First-principles data

crystal  space group  system  theory  D(E) averaged from about 0.2 eV below to about 0.2 eV above E$_F$ [states/eV per atom]
zirconium molybdenum germanide ZrMoGe  Pnma  (001)-oriented surface, 12.4 Å thick  DFT-PBEsol  0.578